Computed values

Formula & Symmetry & Case & Functional & Remark & Result & observed \\
\hline
BiSbSeTe2 & P-1, no. 2 & Va_{Se}^{0}, 30-atom cell, μ_i = μ_i(pure element) & PBE+D4 & doubtful: it includes the strain energy of another functional's geometry & formation energy 2.06 eV & - \\
Ti4GaC2Bi & P-6m2, no. 187 & Va_{Bi}^{0}, supercell size: 32 atoms & DFT (PBE) & - & mean outward shift of the defect site's first shell of neighbours 0.015 Å; largest shift of a host atom 0.790 Å & - \\
YRu3B2 & P6/mmm, no. 191 & - & r2SCAN meta-GGA & - & density of states within about 0.4 eV of the Fermi level 0.652 states/eV per atom & - \\
LiNiO2 & C2/m & (100) surface, 4.7 Å film & DFT-LDA & - & ionization potential 6.94 eV & - \\
zincblende CdS(110) surface & F-43m, no. 216 & 6.2 Å thick film & HSE06@PBE & - & computed band gap 2.68 eV & bulk CdS (sphalerite, F-43m): band gap = 2.4 eV \\
HfSiSe(100) surface & P4/nmm, no. 129 & 3.6 Å thick film & HSE06 hybrid DFT & - & electron affinity 4.63 eV & - \\
TiSi & - & (010) thin film, approximately 8 Å thick, with Hf on the outermost Ti sites & AM05 & - & work function 3.13 eV & - \\
ullmannite NiSbS & - & - & optB88-vdW & - & density of states within about 0.4 eV of the Fermi level 0.433 states/eV per atom & - \\
ordered Ga0.25Al0.75P0.25Sb0.25As0.5 & Amm2, no. 38 & Va_{Al}^{0} (next to 2 As, 1 P and 1 Sb), supercell size: 32 atoms & DFT (PBE) & - & mean outward shift of the defect site's first shell of neighbours -0.237 Å; largest shift of a host atom 0.755 Å & - \\
WC-type NbN(11-20) surface & - & 10.3 Å thick film & DFT (PBEsol) & - & work function 4.14 eV & NbN (phase not stated): work function = 3.92 eV \\
Bi2O2Te & I4/mmm & (101) surface, 3.8 Å film & DFT (PBE) & - & electron affinity 3.58 eV & - \\
La2LuYO6 & Pm, no. 6 & La_{i}^{0}, 30-atom cell, μ_i = μ_i(pure element) & r2SCAN+D3(BJ)-ATM & doubtful: it includes the strain energy of another functional's geometry & formation energy 6.85 eV & - \\
TiAg & P4/nmm, no. 129 & C_{i}^{0}, supercell size: 32 atoms & DFT-LDA & - & largest shift of a host atom 0.221 Å & - \\
YLu3Ni4Sb4 & P-43m, no. 215 & - & DFT (PBEsol) & doubtful: the gap is so narrow that the bands may be inverted & hole mass (harmonic mean over directions) 0.243 m_e & - \\
Sb2Te3 & R-3m, no. 166 & two-dimensional crystal, 1-layer slab & DFT-LDA & - & ionization potential 4.97 eV & - \\
ZrRe2 & P63/mmc & - & DFT (PBE) & - & density of states within about 0.4 eV of the Fermi level 0.943 states/eV per atom & - \\